DFT results

| formula | system | functional | remark | result |
|---|---|---|---|---|
| monoclinic ZrO2 | Si-Ca pair (Si_{Zr}–Ca_{Zr}), charge -1, spin 1/2, about C1 symmetry, nucleus: Ca with 7 O at 2.19 to 2.61 Å, part of the defect, 4.69 Å from the atom with the most spin | PBEsol on HSE06 geometries | this charge is never the stable one; the isotropic part lacks core polarization | ⁴³Ca Fermi-contact hyperfine constant -0.92 MHz; anisotropic ⁴³Ca hyperfine constant b (A∥ = a + 2b) -0.64 MHz |
| a-InZnO (In:Zn = 1:2) | Zn atom (neighbours O at 1.95, 2.03, 2.03 and 2.09 Å; nearest metal Zn at 2.86 Å; 3.27 Å from the defect) at an O vacancy (charge +2; the missing O was bonded to 1 In and 3 Zn; nearest metals Zn at 1.6 Å, Zn at 2.2 Å, Zn at 2.2 Å, In at 3.2 Å and In at 3.3 Å) | HSE06 ΔSCF on r²SCAN geometries | not checked against measurements; a learned potential made the glass; includes a lasting rearrangement of the glass; without the cell's charged background, about 0.2 eV higher per unit of positive charge | EB(Zn 2p) − ⟨EB(Zn 2p, defect-free film)⟩ 0.37 eV |